crystal; space group; case; theory; remark; result; measured
LaTiTaO6; Pna21; start: r²SCAN; GW (G0W0 from r2SCAN); -; calculated VBM–CBM gap 4.9 eV; -
BaSr3Ti4O12; I4mm; H in an interstitial position; the study of a defect in DD-RSH-CAM (with r2SCAN's lattice and size correction); -; formation energy of interstitial H⁺ with the Fermi level at the valence band maximum (DD-RSH-CAM, H2 gas reference) -2.06 eV; -
CoNiSi2; P2_1/m; (011) face; the study of adsorption in HSE06 (starting from r2SCAN's structures); -; "energy of hydrogen adsorption with the Heyd–Scuseria–Ernzerhof (HSE06) functional -0.51 eV; HSE06 adsorption energy of CH3 -0.19 eV; ΔE_ads(H) − ΔE_ads(CH3) (HSE06) -0.32 eV"; -
Ca3Y2Si3O12; Pnma; -; r2SCAN; -; formation enthalpy -3.5 eV atom⁻¹; -
Ag8RhV7F48; R-3; -; r2SCANh; the magnetic order is undecided; magnetic moment 0.0 μ_B/atom; -
Mg2Ge3O8; C2/m; -; r2SCAN; -; "elongation of the crystal's equilibrium form 1.1; degree of flatness of the equilibrium particle shape 1.231; surface area fraction of the dominant form on the equilibrium crystal shape 39 %; average surface energy γ_avg of the Wulff particle 1.06 J/m2; formation energy at a particle size of 5 nm -2.099 eV atom⁻¹; sphericity Ψ of the equilibrium particle shape 0.90"; -
SiSeS; Ima2; -; r2SCAN+rVV10; -; total (electronic + ionic) dielectric constant ε_0 for screening of a point charge 5.2; -
MoCoB; Pnma; (210) surface, no spin; r2SCAN; -; surface energy 3.3 J/m2; -
MgMnTe2; Pna2_1; -; HSE06; -; calculated VBM–CBM gap 3.3 eV; -
GdNi2Al3; P6/mmm; (11-21) face; r2SCAN; -; surface energy 1.8 J/m2; -
IrZn4; I4/m; -; PBEsol; -; formation enthalpy -0.2 eV atom⁻¹; -
PrNiSn2; Cmcm; (151) face, ISPIN = 1; r2SCAN; -; surface energy 1.0 J/m2; -
SrCa2O3; P-3m1; -; r2SCAN+U, scaled to measurement; -; r2SCAN+U-derived photon energy of Mn(II) emission 2.10 eV; -
monoclinic TiBr4; -; -; r2SCAN+rVV10; -; formation enthalpy -1.3 eV atom⁻¹; formation enthalpy -618 kJ/mol (SnBr4 type)
Al2GeS; I-42d; (110) surface; the study of adsorption in HSE06 (starting from r2SCAN's structures); -; energy of hydrogen adsorption with the Heyd–Scuseria–Ernzerhof (HSE06) functional -0.11 eV; -
Ca7NbSi2N9; P2_1/m; -; r2SCAN; -; formation enthalpy -1.4 eV atom⁻¹; -
Ti6N5; C2/m; -; r2SCAN+rVV10; -; magnetic moment 0.0 μ_B/atom; -
Ca4RuN4; P-1; (01-1) face; r2SCAN; -; surface energy 1.0 J/m2; -
Al2Hf5N3; R-3m; compare: mixture; LDA; -; "volume V calculated within the local density approximation (LDA) 14.24 Å3/atom; LDA-calculated formation enthalpy ΔH_f at 0 K -1.441 eV atom⁻¹"; -
Cd2P2O7; P-1; -; HSE06; -; calculated minimum direct band gap 5.18 eV; -
YSc2O4; Cmcm; -; r2SCAN; -; B_0 184 GPa; -
NaCaMgAlSi4O12; C2; -; HSE06; -; calculated VBM–CBM gap 7.2 eV; -
monoclinic Cu2GeS3; Cc; -; r2SCAN+rVV10; -; formation enthalpy -0.4 eV atom⁻¹; formation enthalpy -226 kJ/mol (298 K, EMF)
CsDy5S8; C2/m; Dy on the Cs site; r2SCAN+rVV10, against HSE06's band edges; 4f levels left out; distance of the deepest charge transition level from the closer band edge 0.90 eV; -
CdCo2O4 spinel; -; -; r2SCAN+rVV10; -; B_0 216 GPa; -
Cu2HgSiTe3S; Cm; H in an interstitial position; the study of a defect (r2SCAN+rVV10, against HSE06's band edges); -; formation energy of the defect with the Fermi level at mid-gap, under growth conditions that favour it 1.54 eV; -
Ca2Pt2Pb; Fdd2; -; r2SCAN; -; B_0 70 GPa; -
SmInS3; Pmc2_1; -; r2SCAN+rVV10; 4f moments left out; magnetic moment 0.0 μ_B/atom; -
SrLa31; Pm-3m; -; r2SCAN; -; volume per atom 39 Å3/atom; -
(N3S4)(NO3); P2_1/c; -; r2SCAN+rVV10; -; formation enthalpy 0.1 eV atom⁻¹; -
CF-type CaAl2O4; -; -; r2SCAN+rVV10; -; "ρ_calc 4.02 g/cc; E_hull (compound itself excluded from the hull) 21 meV per atom; cohesive energy 6.38 eV atom⁻¹"; CaAl2O4 (P21/c): density 2.98 g/cm³ (printed as relative density)
C54-TiSi2; -; -; r2SCAN; -; "elongation of the crystal's equilibrium form 1.08; degree of flatness of the equilibrium particle shape 1.166; surface area fraction of the dominant form on the equilibrium crystal shape 57 %; average surface energy γ_avg of the Wulff particle 1.76 J/m2; formation energy at a particle size of 5 nm -0.329 eV atom⁻¹; sphericity Ψ of the equilibrium particle shape 0.94"; -